Computed values

ordered KMgAs₀.₅Sb₀.₅ [P4mm, tetragonal] by r²SCAN => atomic volume 29.3 A^3/atom
CsK₂ScP₂O₈ [P3̄m1, trigonal], uniaxial strain ∥ [112̄0]: +2.4% by GGA-PBEsol => total (electronic + ionic) dielectric constant 11.0
SrAg₂SiS₄ [I222, orthorhombic] by r²SCAN => total (electronic + ionic) dielectric constant 12.3
ordered Hg₀.₂Mg₀.₈S₀.₄Te₀.₆ [R3m, rhombohedral] by MACE-MPA-0 (machine-learned potential) => VRH shear modulus G 14.61 GPa, aggregate Young's modulus Y (VRH) 39.21 GPa, C11 65.59 GPa, C12 32.93 GPa, C13 26.88 GPa, C33 67.60 GPa
ordered Sc₀.₆In₀.₂Ga₀.₂N [R3m, rhombohedral] by PET-OMAD-S (machine-learned potential) => atomic volume 11.1 A^3/atom
CuAgB2S2Se2 [C2], -1.6% biaxial strain in the (010) plane by DFT-LDA => calculated Eg (direct) 1.777 eV
Cu4Mg2SiGeS8 [Pm] by HSE => calculated Eg 2.48 eV
MgLaAgIn [F4̄3m, cubic] by DFT-LDA => calculated Eg 0.00 eV
Ni₂Cu₃Al₃ [P6̄2m, hexagonal] by optB88-vdW => E_form -0.37 eV/atom
rock-salt MgSe [Fm-3m], +4.5% biaxial strain in the (110) plane, other dimensions held by DFT-LDA => strain energy Es 36.50 meV/atom, average of the two in-plane principal stresses (tension taken as positive) 6.228 GPa
ordered MgSe₀.₅Te₀.₅ [P3m1, trigonal] by PBE0+SOC (remark: without LO-TO splitting) => highest Γ-point phonon frequency 294 cm^-1
Sr₂MgBN₃ [P4/mmm, tetragonal] by HSE => atomic volume 15.8 A^3/atom